First-principles data

| Crystal | Symmetry | Theory | Reflectance trough wavelength [nm] | Reflectance at the dip [%] |
|---|---|---|---|---|
| ZrPt2Cu intermetallic | P4/mmm, #123 | DFT (r2SCAN) | 410 | 44 |
| Mn2CuGeS4 | I-42m, #121 | DFT (r2SCAN) | 570 | 22 |
| La2CuAg | Pmn21 | DFT (r2SCAN) | 400 | 38 |
| Ti5RuPd4 intermetallic | P4/mmm, #123 | DFT (r2SCAN) | 420 | 43 |
| Sr2Ca2Zn intermetallic | I4/mmm, #139 | DFT (r2SCAN) | 460 | 44 |
| Zr2AsSe6 | C2/m, #12 | r2SCAN+rVV10 | 580 | 32 |
| ScPdZnIn intermetallic | F-43m, #216 | DFT (r2SCAN) | 460 | 34 |
| Sc3RuGa3Sn2 intermetallic | P-62m, #189 | DFT (r2SCAN) | 600 | 47 |